Calculated properties

Compound & Symmetry & System & Functional & Remark & Result \\
\hline
MoMnAs & - & (110) film, about 8 Å thick (on the ordered crystal's own axes), with Fe for the outermost Mn & GGA-PBEsol & - & average nearest-neighbor distance ⟨d$_{NN}$⟩ 2.309 angstrom; height difference Δz between the highest and lowest atoms 6.055 angstrom; nearest-neighbour distance from a substitution site to the rest of the slab 2.285 angstrom \\
Co2Ni & - & (001) film, about 10 Å thick ({100} on the underlying cubic axes), with Rh for the outermost Co & GGA-PBEsol & - & average nearest-neighbor distance ⟨d$_{NN}$⟩ 2.432 angstrom; height difference Δz between the highest and lowest atoms 8.895 angstrom; nearest-neighbour distance from a substitution site to the rest of the slab 2.462 angstrom \\
BaSe2O5 & C2/c & sheet, 2 layers & HSE06+D3 & - & average nearest-neighbor distance ⟨d$_{NN}$⟩ 1.827 angstrom; height difference Δz between the highest and lowest atoms 9.345 angstrom; average interlayer spacing 5.947 angstrom \\
Bi$_2$CaO$_4$ (010) & Fdd2 & 11.9 Å thick film & GGA-PBEsol & - & average nearest-neighbor distance ⟨d$_{NN}$⟩ 2.155 angstrom; slab thickness between the outermost nuclei 9.959 angstrom; minimum nearest-neighbour distance 2.101 angstrom \\
Sn$_2$Pb$_3$S$_3$Se$_2$ (110) & I4mm & 11.8 Å thick film & HSE06 hybrid DFT & - & average nearest-neighbor distance ⟨d$_{NN}$⟩ 2.683 angstrom; slab thickness between the outermost nuclei 9.222 angstrom; minimum nearest-neighbour distance 2.558 angstrom \\
Mn3Fe4Co2Ni & Pmmm & (110) surface, 4.0 Å film & GGA-PBEsol & doubtful & average nearest-neighbor distance ⟨d$_{NN}$⟩ 2.358 angstrom; slab thickness between the outermost nuclei 3.054 angstrom; minimum nearest-neighbour distance 2.283 angstrom \\
Sn$_2$Al$_2$Ba (100) & P4/nmm & 10.1 Å thick film & r2SCAN meta-GGA & - & average nearest-neighbor distance ⟨d$_{NN}$⟩ 2.925 angstrom; slab thickness between the outermost nuclei 7.797 angstrom; minimum nearest-neighbour distance 2.726 angstrom \\
Ga$_2$NbTa$_2$ (100) & P4/mbm & 10.3 Å thick film & r2SCAN meta-GGA & - & average nearest-neighbor distance ⟨d$_{NN}$⟩ 2.596 angstrom; slab thickness between the outermost nuclei 9.052 angstrom; minimum nearest-neighbour distance 2.496 angstrom \\